GGA-PBEsol gives tetragonal Ca3BN3 in P4/mmm (-3.6% (001) biaxial strain, out-of-plane dimension fixed) a lowest Γ-point phonon frequency excluding acoustic modes (imaginary reported as negative) of 101.7 cm-1.
PET-OMat-S (machine-learned potential) gives trigonal TaZr2C3 in P-3m1 a V/N of 12.4 Å³/atom.
GGA-PBE predicts that MoSi2-type Au2Al has a V/N of 17.0 Å³/atom.
r2SCAN meta-GGA predicts that B2 AlCo (+1.6% (001) biaxial strain, out-of-plane dimension fixed) has an in-plane ρ0 × λ (⊥ c) of 18.34 10⁻¹⁶ Ω m², a product of resistivity and electron mean free path along the c direction of 21.64 10⁻¹⁶ Ω m², a strain energy of 8.189 meV atom⁻¹ and an average in-plane stress (tensile positive) of 6.967 GPa.